YNi2Al3 (Cmcm, #63) | r2SCAN | crystal density 4.99 g/cc | cohesive energy Ec 4.67 eV per atom | DOS at the Fermi level 0.424 per eV per atom
Zr2S3 (C2/m, #12) | r²SCAN+rVV10 | crystal density 4.57 g/cc | E_compound − E_competing phases -12 meV/atom | cohesive energy Ec 6.13 eV per atom | DOS at the Fermi level 0.46 per eV per atom; vs experiment: Zr2S3 (cubic): density = 4.29 g/cm³ (theoretical density)
PbMgF6 (R-3, #148), (01-12) face | r²SCAN+rVV10 | ionisation energy 10.46 eV
pyrochlore Sm2Zr2O7 | r2SCAN (remark: 4f moments left out) | magnetization M 0.00 μB per atom
Hg3TeS2 (Imm2), (001) surface | r²SCAN+rVV10 | γ_surf 0.27 J m-2
Cs2Bi2O5 (Imma, #74) | r2SCAN | magnetization M 0.00 μB per atom
CsAuSiS3 (C2/m) | r²SCAN+rVV10 | ΔEf -0.93 eV per atom
KTP-type AgTiO(PO4) | r2SCAN | crystal density 4.27 g/cc | E_compound − E_competing phases 17 meV/atom | cohesive energy Ec 5.51 eV per atom